Computed values

| formula | space group | case | method | remark | result |
|---|---|---|---|---|---|
| Mo(110) with adsorbed MoHO<sub>2</sub>F | - | - | rev-vdW-DF2 | - | q<sub>Bader</sub>(ads) -2.07 e; ΔΦ<sub>ads</sub> at an area of 1.12 nm² per adsorbate 0.41 eV; largest harmonic frequency of the adsorbed species 1132 cm-1 |
| 4H-SiC | P63mc | V on C's site, 4H polytype, quasi-cubic (k) C site, charge +3, V relaxed off the site, like an interstitial beside a vacancy, no free-carrier scattering, 1e20 defects/cm³, averaged over directions | r²SCAN + T-matrix and Boltzmann transport | this method missed its lab check on dopants that give free carriers; the defect's scattering is probably a little low | thermal conductivity (lattice part, 200 K) 249 W m⁻¹ K⁻¹; thermal conductivity (lattice part, 400 K) 109 W m⁻¹ K⁻¹; thermal conductivity (lattice part, 600 K) 76.0 W m⁻¹ K⁻¹ |